According to r2SCAN, an ultrathin sheet of ordered Sb₂S₀.₅Se₀.₅Te₂ (uniaxial strain of -1% parallel to the shortest primitive vector) (remark: doubtful) has a conduction band minimum below the vacuum level of 4.0 eV. According to vdW-DF-cx, InHf₄MgC₂ (P6̄m2) has an average DOS within approximately ±0.2 eV of the Fermi level of 0.511 states/eV per atom.